| crystal | space group | system | theory | remark | result |
|---|---|---|---|---|---|
| AlAu | No. 11 | rearranged defect that replaces one Au with C, cell_angle_beta 92 | DFT (PBEsol) | not checked against measurements; a lower pair with a displaced host atom isn't counted | formation energy relative to the most stable C site in the extreme Au-rich limit, where a native defect has zero formation energy 0.30 eV; formation energy relative to the most stable C site in the extreme Al-rich limit, where a native defect has zero formation energy 0.20 eV; relative formation energy of C (most stable site = 0) at chemical potentials midway between the two limits 0.20 eV |
| two-Al-backed O dangling-bond trap near the amorphous Al2O3/single-layer MoS2 interface | - | 1.7 Å into the amorphous Al2O3 from interface 1, total charge 0, reaction: O-H + H′2 → O-H′ + HH′ | r2SCAN+rVV10 | one path at one site in one model; an end point may not be fully relaxed; the path dips below its start; not checked against measurements | reaction energy -0.17 eV |
| gas-phase abstraction reaction of SiH(CH3)3 with CH3 to give Si(CH3)3 and CH4 | - | - | ωB97X-D3(BJ) | - | reaction entropy ΔSr (298 K, 1 bar) -3.3 J/(mol K); change in zero-point energy on reaction 15.5 kJ mol⁻¹ |
| the aqueous oxidation of the Si-Si bond of Si(OH)3-SiH2SiH3 (a cluster model of silicon) by HO2⁻ | - | 3 further explicit waters, etchant at 1 mol/L, multistep oxidation | ωB97M-V/SMD//B3LYP-D4 | this method missed its lab check | ΔGRC relative to isolated reactants (T = 25 °C) -18.1 kJ mol⁻¹; ΔG_TS1 relative to the sum of the isolated reactants (Si–O bond making, T = 25 °C) 10.8 kJ mol⁻¹; Gibbs free energy of the intermediate (adduct) relative to the separated reactants at 25 °C -3.0 kJ mol⁻¹; second transition-state free energy at 25 °C for silicon–oxygen bond formation with hydrogen transfer and cleavage of the Si–Si and O–O bonds, referenced to infinitely separated reactants 21.1 kJ mol⁻¹; ΔG(separated reactants → product complex) at 25 °C -547.6 kJ mol⁻¹ |